First-principles data

Sc(SH)S in Cmc2_1 | r2SCAN+rVV10 | a-axis hole effective mass: 0.29 mₑ | hole effective mass along c: 0.75 mₑ | b-axis hole mass mh,b: 4.5 mₑ
GaSiTe3 in C2/m | r2SCAN+rVV10 | Vzz(Ga): -4.28 ×10²¹ V/m² | EFG asymmetry (Ga): 0.02 | abs(CQ) for Ga: 17.7 MHz | highest Ga NQR frequency: 8.84 MHz | Vzz(Si): -0.31 ×10²¹ V/m² | EFG asymmetry (Si): 0.99
C8H12CuN4O6V2 in P2_1/c | r2SCAN+rVV10 | O 2p orbital occupancy per atom: 4.8 | occupied O 2p band centre relative to the VBM: -3.12 eV | N 2p orbital occupancy per atom: 3.3 | occupied N 2p band centre relative to the VBM: -5.19 eV | H 1s orbital occupancy per atom: 0.7 | occupied H 1s band centre relative to the VBM: -6.14 eV
Ba4PtGa4 in P42/nmc | r2SCAN | DOS at EF: 0.24 per eV per atom